First-principles data

vdW-DF-C09 run on HfZrMoO6 (space group Cm) (remark: doubtful: it includes the strain energy of another functional's geometry) finished: energy of mixing from Zr2MoO6 and Hf2MoO6 in the C2/m structure = -0.042 meV/atom